Computed values

AlB2-type MoB2 (-2% biaxial strain parallel to (0001)) was studied in DFT-PBEsol, where its DOS within ~0.2 eV of EF equals 0.482 states/eV per atom, its average Fermi velocity equals 6.542 10⁵ m/s, its total energy per atom referenced to zero strain equals 11.75 meV/atom and its average in-plane normal stress (+ tensile, − compressive) equals -11.45 GPa. hexagonal Ge2Sb2Te5 (under +1.2% shear between [0001] and [1-100]) was studied in DFT (LDA), where its computed electronic band gap equals 0.2 eV. As measured, unstrained Ge2Sb2Te5 (hexagonal, P-3m1) has an optical gap of 0.5 eV. Within DFT-PBEsol, a two-dimensional crystal of PbSO4 (at the lattice parameters of SnSO4) is found to have an electron affinity χ of 3.7 eV. hexagonal ZrCrO2 (space group P-6) was studied in DFT-PBE, where its cell volume per atom equals 12 Å^3/atom. Within DFT-PBEsol, monoclinic MoVSe4 (space group Pc) is found to have a formation enthalpy of -0.3 eV/atom. Within DFT-PBEsol, monoclinic LaTa3O9 (space group C2/m) (uniaxially strained by +2% along [010]) is found to have a lattice parameter a of 16.49 angstrom, a lattice parameter b of 5.652 angstrom, a c-axis lattice parameter of 9.621 angstrom, a theoretical density of 7.457 g/cm³, a nearest-neighbor distance averaged over all atoms of 2.006 angstrom and a minimum first-shell distance around O of 1.899 angstrom. tetragonal Pt5InP (space group P4/mmm) was studied in DFT-PBE, where its DOS within ~0.2 eV of EF equals 0.201 states/eV per atom. Hg3STe2 (space group P-3m1) was studied in DFT-PBEsol, where its theoretical density equals 9.919 g/cm³, its nearest-neighbor distance averaged over all atoms equals 2.880 angstrom, its lattice parameter a equals 4.115 angstrom, its c-axis lattice parameter equals 10.15 angstrom and its mean distance d_avg of the 6 nearest atoms from the Hg site equals 2.919 angstrom.